At the r2SCAN+rVV10 level, the cadmium aluminum telluride Cd2Al2Te5 (space group No. 5) shows a rigidity modulus of 16 GPa and a modulus of elasticity of 41 GPa. At the DFT (r2SCAN) level, Gd2MnAl3 intermetallic (space group No. 166) shows a rigidity modulus of 62 GPa and a modulus of elasticity of 146 GPa. According to DFT (r2SCAN), the yttrium scandium hydride YScH (space group No. 194) has a rigidity modulus of 35 GPa and a modulus of elasticity of 86 GPa. At the DFT (r2SCAN) level, the hafnium zirconium nitride HfZrN2 (space group No. 194) shows a rigidity modulus of 189 GPa and a modulus of elasticity of 457 GPa. According to DFT (r2SCAN), LiAlGe2Si7As2 (space group R3m) has a rigidity modulus of 38 GPa and a modulus of elasticity of 96 GPa. At the DFT (r2SCAN) level, ZnAlNOF6 (space group No. 62) shows a rigidity modulus of 28 GPa and a modulus of elasticity of 62 GPa. At the DFT (r2SCAN) level, the platinum niobium oxide PtNbO2 (space group No. 187) shows a rigidity modulus of 114 GPa and a modulus of elasticity of 295 GPa. At the r2SCAN+rVV10 level, the niobium molybdenum oxide Nb2MoO8 (space group No. 14) shows a rigidity modulus of 74 GPa and a modulus of elasticity of 178 GPa. At the r2SCAN+rVV10 level, PtGeS (space group Pca21) shows a rigidity modulus of 88 GPa and a modulus of elasticity of 222 GPa. At the DFT (r2SCAN) level, the zinc indium aluminum oxide Zn3InAlO6 (space group No. 160) shows a rigidity modulus of 57 GPa and a modulus of elasticity of 153 GPa. According to r2SCAN+rVV10, ZnInPS (space group No. 160) has a rigidity modulus of 32 GPa and a modulus of elasticity of 84 GPa. According to DFT (r2SCAN), the lithium indium aluminum telluride Li3In2AlTe6 (space group No. 122) has a rigidity modulus of 13 GPa and a modulus of elasticity of 33 GPa. According to DFT (r2SCAN), La2Sc2Sb3Te (space group No. 166) has a rigidity modulus of 34 GPa and a modulus of elasticity of 86 GPa. According to DFT (r2SCAN), α-IrSn4 has a rigidity modulus of 48 GPa and a modulus of elasticity of 123 GPa. According to DFT (r2SCAN), Ca3Al2Ge3O12 (space group Ia-3d) has a rigidity modulus of 94 GPa and a modulus of elasticity of 234 GPa. At the r2SCAN+U level, CaNpO4 (calcium neptunate) (space group No. 12) shows a rigidity modulus of 60 GPa and a modulus of elasticity of 157 GPa. At the DFT (r2SCAN) level, WSi2 (tungsten disilicide) (space group No. 21) shows a rigidity modulus of 195 GPa and a modulus of elasticity of 458 GPa. Measurements on WSi2 (I4/mmm) find a shear modulus of 204 GPa and a Young's modulus of 468 GPa. According to r2SCAN+rVV10, AgCuHgGeSe4 (space group No. 82) has a rigidity modulus of 17 GPa and a modulus of elasticity of 47 GPa. According to r2SCAN+U, Fe2O3 (space group C2/m) has a rigidity modulus of 40 GPa and a modulus of elasticity of 111 GPa. Experiment gives Fe2O3 (hematite, R-3c) a shear modulus of 95.2 GPa and a Young's modulus of 275 GPa. At the r2SCAN+rVV10 level, monazite-type calcium sulfate shows a rigidity modulus of 29 GPa and a modulus of elasticity of 75 GPa. Experimentally, CaSO4 (anhydrite, Cmcm) has a shear modulus of 29.1 GPa (isotropic polycrystal average) and a Young's modulus of 87 GPa. According to DFT (r2SCAN), the yttrium aluminum hydride Y3AlH (space group No. 221) has a rigidity modulus of 40 GPa and a modulus of elasticity of 97 GPa. According to r2SCAN+U, the copper manganese titanium oxide Cu2MnTi2O8 (space group No. 5) has a rigidity modulus of 69 GPa and a modulus of elasticity of 178 GPa. According to DFT (r2SCAN), the iron cobalt nickel silicide Fe3Co2NiSi2 (space group No. 132) has a rigidity modulus of 106 GPa and a modulus of elasticity of 273 GPa. According to DFT (r2SCAN), Sc3Ga5 intermetallic (space group No. 62) has a rigidity modulus of 37 GPa and a modulus of elasticity of 98 GPa.